Calculated properties

r2SCAN+D4 gives trigonal Sb₂Te in P3̄m1 a spin polarisation of the current, negative for the minority spin of 0.00 %, a root-mean-square Fermi velocity of 13.70 10⁵ m/s, a plasma frequency along a of 8.76 eV, a plasma frequency along b of 8.76 eV, a plasma frequency along c of 9.36 eV and a lowest plasma frequency of any direction of 8.76 eV. r2SCAN+rVV10 predicts that Sb2O3F3 in Amm2 has a spin polarisation of the current, negative for the minority spin of 0.00 %, a root-mean-square Fermi velocity of 6.69 10⁵ m/s, a lowest plasma frequency of any direction of 2.16 eV, a resistivity times mean free path of 39.8 10⁻¹⁶ Ω m², a resistivity times mean free path, along the best axis of 25.8 10⁻¹⁶ Ω m² and a resistivity times mean free path, along the worst axis of 69.0 10⁻¹⁶ Ω m². r2SCAN+rVV10 predicts that monoclinic O₆PbSbSr₂ in P2₁/c has a spin polarisation of the current, negative for the minority spin of 0.00 %, a root-mean-square Fermi velocity of 3.83 10⁵ m/s, a lowest plasma frequency of any direction of 2.02 eV, a resistivity times mean free path of 38.8 10⁻¹⁶ Ω m², a resistivity times mean free path, along the best axis of 31.6 10⁻¹⁶ Ω m² and a resistivity times mean free path, along the worst axis of 48.0 10⁻¹⁶ Ω m². r2SCAN+rVV10 gives hexagonal Ba₃N in P6₃/mcm a spin polarisation of the current, negative for the minority spin of 0.00 %, a root-mean-square Fermi velocity of 3.96 10⁵ m/s, a lowest plasma frequency of any direction of 1.98 eV, a resistivity times mean free path of 32.8 10⁻¹⁶ Ω m², a resistivity times mean free path, along the best axis of 26.8 10⁻¹⁶ Ω m² and a resistivity times mean free path, along the worst axis of 59.4 10⁻¹⁶ Ω m². r2SCAN gives tetragonal Cu₃S₂Se in I4̄m2 a spin polarisation of the current, negative for the minority spin of 0.00 %, a lowest plasma frequency of any direction of 4.97 eV, a highest plasma frequency of any direction of 5.42 eV, a resistivity times mean free path of 9.0 10⁻¹⁶ Ω m², a resistivity times mean free path, along the best axis of 8.4 10⁻¹⁶ Ω m² and a resistivity times mean free path, along the worst axis of 10.3 10⁻¹⁶ Ω m². r2SCAN predicts that tetragonal CsF₆HgZn in P4₂/mmc has a spin polarisation of the current, negative for the minority spin of 0.00 %, a lowest plasma frequency of any direction of 2.51 eV, a highest plasma frequency of any direction of 2.65 eV, a resistivity times mean free path of 27.1 10⁻¹⁶ Ω m², a resistivity times mean free path, along the best axis of 26.5 10⁻¹⁶ Ω m² and a resistivity times mean free path, along the worst axis of 28.5 10⁻¹⁶ Ω m². r2SCAN predicts that cubic ReTa₂W in Fm3̄m has a spin polarisation of the current, negative for the minority spin of 0.00 %, a lowest plasma frequency of any direction of 6.92 eV, a highest plasma frequency of any direction of 6.92 eV, a resistivity times mean free path of 9.2 10⁻¹⁶ Ω m², a resistivity times mean free path, along the best axis of 9.2 10⁻¹⁶ Ω m² and a resistivity times mean free path, along the worst axis of 9.2 10⁻¹⁶ Ω m². r2SCAN+rVV10 gives YBeSi2 in Cmcm a spin polarisation of the current, negative for the minority spin of 0.00 %, a root-mean-square Fermi velocity of 7.12 10⁵ m/s, a lowest plasma frequency of any direction of 2.84 eV, a resistivity times mean free path of 15.1 10⁻¹⁶ Ω m², a resistivity times mean free path, along the best axis of 9.7 10⁻¹⁶ Ω m² and a resistivity times mean free path, along the worst axis of 44.0 10⁻¹⁶ Ω m². r2SCAN gives cubic Lu₃N₄Zr in Pm3̄m a spin polarisation of the current, negative for the minority spin of 0.00 %, a lowest plasma frequency of any direction of 4.83 eV, a highest plasma frequency of any direction of 4.83 eV, a resistivity times mean free path of 19.8 10⁻¹⁶ Ω m², a resistivity times mean free path, along the best axis of 19.8 10⁻¹⁶ Ω m² and a resistivity times mean free path, along the worst axis of 19.8 10⁻¹⁶ Ω m². r2SCAN predicts that rhombohedral CIn₂S₂Ta₂ in R3̄m has a spin polarisation of the current, negative for the minority spin of 0.00 %, a lowest plasma frequency of any direction of 2.89 eV, a highest plasma frequency of any direction of 6.74 eV, a resistivity times mean free path of 14.0 10⁻¹⁶ Ω m², a resistivity times mean free path, along the best axis of 10.7 10⁻¹⁶ Ω m² and a resistivity times mean free path, along the worst axis of 38.5 10⁻¹⁶ Ω m². r2SCAN+rVV10 predicts that tetragonal InMg in P4/mmm has a spin polarisation of the current, negative for the minority spin of 0.00 %, a root-mean-square Fermi velocity of 14.78 10⁵ m/s, a lowest plasma frequency of any direction of 9.13 eV, a resistivity times mean free path of 8.3 10⁻¹⁶ Ω m², a resistivity times mean free path, along the best axis of 8.1 10⁻¹⁶ Ω m² and a resistivity times mean free path, along the worst axis of 8.8 10⁻¹⁶ Ω m². r2SCAN predicts that rhombohedral Ba₂KO₁₂SrTa₂Ti₂ in R3̄m has a spin polarisation of the current, negative for the minority spin of 0.00 %, a lowest plasma frequency of any direction of 0.34 eV, a highest plasma frequency of any direction of 2.12 eV, a resistivity times mean free path of 59.8 10⁻¹⁶ Ω m², a resistivity times mean free path, along the best axis of 40.5 10⁻¹⁶ Ω m² and a root-mean-square Fermi velocity of 3.63 10⁵ m/s.